Simulation summary

| crystal | case | method | remark | result |
|---|---|---|---|---|
| α-cristobalite SiO<sub>2</sub>(101) slab terminated by 4.9 single Si–OH groups per nm² of surface | etch step (*O)3Si(NH2) + HF(g) → (*O)2SiF(NH2) + *OH (HF breaking the Si-O back bond), simulation box with 1.63 nm² in-plane area | HSE06-D3(BJ)//r2SCAN+rVV10 with a CCSD(T) cluster correction | not checked against measurements | E<sub>ads</sub> = E(surface + reactant) − E(surface) − E(reactant) -0.68 eV; energy change on forming the product from the separated reactants 0.33 eV |
| Cl-Si(100) surface (2×1, 1 Cl on each dimer atom) | etch step (*Si)2(*SiCl)SiCl + H2O(g) → (*Si)2(*SiCl)Si(OH) + HCl(g) (H2O replacing Cl), simulation box with 1.18 nm² in-plane area | HSE06-D3(BJ)//r2SCAN+rVV10 | not checked against measurements | E<sub>ads</sub> = E(surface + reactant) − E(surface) − E(reactant) -0.31 eV; ΔE (separated reactants → separated products) 0.24 eV; ΔE (separated reactants → adsorbed products) 0.23 eV; desorption energy of the gas-phase product 0.02 eV |